DFT results

4H-CSi, La incorporated on the Si sublattice (LaSi), 1×10²⁰ cm⁻³ defects of charge -1 on quasi-cubic Si sites of the 4H lattice, ignoring scattering by free carriers
functional: HSE06 (partly with r²SCAN force constants) + T-matrix and Boltzmann transport
remark: the same calculation in r2SCAN missed its lab check on dopants that give free carriers; from a small supercell, whose images affect the defect strongly
mean phonon-defect scattering rate from the mass change alone (2 THz): 1.5 ns⁻¹
mean phonon-defect scattering rate from the mass change alone (3 THz): 13 ns⁻¹
mean phonon-defect scattering rate from the mass change alone (4 THz): 120 ns⁻¹
mean phonon-defect scattering rate from the mass change alone (6 THz): 230 ns⁻¹
mean phonon-defect scattering rate from the mass change alone (8 THz): 70 ns⁻¹
mean phonon-defect scattering rate from the mass change alone (12 THz): 66 ns⁻¹

ZnInGaO4 (R3m), P on O's site, ordered model, (3 Ga + 1 Zn)-coordinated O site, charge +1, P relaxed off the site, no free-carrier scattering, 1e20 defects/cm³
functional: r²SCAN + T-matrix and Boltzmann transport
remark: this method missed its lab check on dopants that give free carriers; the real, disordered material conducts heat much less well
mean phonon-defect scattering rate from the mass change alone (0.5 THz): 0.00026 ns⁻¹
mean phonon-defect scattering rate from the mass change alone (1 THz): 0.0041 ns⁻¹
mean phonon-defect scattering rate from the mass change alone (1.5 THz): 0.021 ns⁻¹
mean phonon-defect scattering rate from the mass change alone (2 THz): 0.059 ns⁻¹
mean phonon-defect scattering rate from the mass change alone (3 THz): 0.31 ns⁻¹
mean phonon-defect scattering rate from the mass change alone (4 THz): 1.2 ns⁻¹

zinc-blende BN, Ru incorporated on the B sublattice (RuB), defects of charge +1 at 1 × 10²⁰ cm⁻³, no scattering by free electrons or holes
functional: HSE06 (partly with r²SCAN force constants) + T-matrix and Boltzmann transport
remark: the same calculation in r2SCAN missed its lab check on dopants that give free carriers; from a small supercell, whose images affect the defect strongly
mean phonon-defect scattering rate from the mass change alone (3 THz): 1.6 ns⁻¹
mean phonon-defect scattering rate from the mass change alone (4 THz): 7.2 ns⁻¹
mean phonon-defect scattering rate from the mass change alone (6 THz): 170 ns⁻¹
mean phonon-defect scattering rate from the mass change alone (8 THz): 510 ns⁻¹
mean phonon-defect scattering rate from the mass change alone (12 THz): 79 ns⁻¹
mean phonon-defect scattering rate from the mass change alone (16 THz): 60 ns⁻¹

AlN, Ce incorporated on the Al sublattice (CeAl), defects of charge +1 at 1 × 10²⁰ cm⁻³, no scattering by free electrons or holes
functional: r²SCAN + T-matrix and Boltzmann transport
remark: this method missed its lab check on dopants that give free carriers
mean phonon-defect scattering rate from the mass change alone (2 THz): 3.1 ns⁻¹
mean phonon-defect scattering rate from the mass change alone (3 THz): 33 ns⁻¹
mean phonon-defect scattering rate from the mass change alone (4 THz): 340 ns⁻¹
mean phonon-defect scattering rate from the mass change alone (6 THz): 120 ns⁻¹
mean phonon-defect scattering rate from the mass change alone (8 THz): 58 ns⁻¹
mean phonon-defect scattering rate from the mass change alone (12 THz): 72 ns⁻¹

zinc-blende AlP, C incorporated on the P sublattice (CP), defects of charge -1 at 1 × 10²⁰ cm⁻³, no scattering by free electrons or holes
functional: r²SCAN + T-matrix and Boltzmann transport
remark: this method missed its lab check on dopants that give free carriers
mean phonon-defect scattering rate from the mass change alone (1 THz): 0.016 ns⁻¹
mean phonon-defect scattering rate from the mass change alone (1.5 THz): 0.083 ns⁻¹
mean phonon-defect scattering rate from the mass change alone (2 THz): 0.28 ns⁻¹
mean phonon-defect scattering rate from the mass change alone (3 THz): 1.8 ns⁻¹
mean phonon-defect scattering rate from the mass change alone (4 THz): 8.2 ns⁻¹
mean phonon-defect scattering rate from the mass change alone (6 THz): 24 ns⁻¹

GaP, Si incorporated on the P sublattice (SiP), defects of charge -1 at 1 × 10²⁰ cm⁻³, no scattering by free electrons or holes
functional: r²SCAN + T-matrix and Boltzmann transport
remark: this method missed its lab check on dopants that give free carriers
mean phonon-defect scattering rate from the mass change alone (0.5 THz): 1.6e-05 ns⁻¹
mean phonon-defect scattering rate from the mass change alone (1 THz): 0.00027 ns⁻¹
mean phonon-defect scattering rate from the mass change alone (1.5 THz): 0.0015 ns⁻¹
mean phonon-defect scattering rate from the mass change alone (2 THz): 0.0062 ns⁻¹
mean phonon-defect scattering rate from the mass change alone (3 THz): 0.061 ns⁻¹

MgO, Gd incorporated on the Mg sublattice (GdMg), defects of charge +1 at 1 × 10²⁰ cm⁻³, no scattering by free electrons or holes
functional: HSE06 (partly with r²SCAN force constants) + T-matrix and Boltzmann transport
remark: the same calculation in r2SCAN missed its lab check on dopants that give free carriers
mean phonon-defect scattering rate from the mass change alone (2 THz): 5.7 ns⁻¹
mean phonon-defect scattering rate from the mass change alone (3 THz): 150 ns⁻¹
mean phonon-defect scattering rate from the mass change alone (4 THz): 340 ns⁻¹
mean phonon-defect scattering rate from the mass change alone (6 THz): 53 ns⁻¹
mean phonon-defect scattering rate from the mass change alone (8 THz): 27 ns⁻¹
mean phonon-defect scattering rate from the mass change alone (12 THz): 22 ns⁻¹

monoclinic Ga2O3, As incorporated on the O sublattice (AsO), O site (CN = 3, 2 tetrahedral Ga neighbors), Q = -1, As off-site after relaxation, w/o free-carrier scattering, defect conc. 1E20/cm3
functional: HSE06 (partly with r²SCAN force constants) + T-matrix and Boltzmann transport
remark: the same calculation in r2SCAN missed its lab check on dopants that give free carriers
mean phonon-defect scattering rate from the mass change alone (1.5 THz): 0.31 ns⁻¹
mean phonon-defect scattering rate from the mass change alone (2 THz): 1.4 ns⁻¹
mean phonon-defect scattering rate from the mass change alone (3 THz): 10 ns⁻¹
mean phonon-defect scattering rate from the mass change alone (4 THz): 21 ns⁻¹
mean phonon-defect scattering rate from the mass change alone (6 THz): 11 ns⁻¹